DFT results

Within rVV10, ordered In0.5Ga0.5Se0.5Te0.5 (space group P3m1) (remark: doubtful: it relaxed to a cell whose proportions differ from the given one's by over 8%) is found to have a calculated band gap Eg of 0.21 eV.
NaHg2GaO4 (space group I-42m) was studied in r²SCAN0, where its calculated band gap Eg equals 2.12 eV.
zeta-V4C3 (10-11) (5.0 Å thick film) was studied in DFT (PBEsol), where its calculated band gap Eg equals 0.00 eV.
Within SCAN+rVV10, the (100) surface of Mn2Fe3Ni2 (space group C2/m) (14.8 Å film) (remark: not the ground state) is found to have a calculated band gap Eg of 0.00 eV.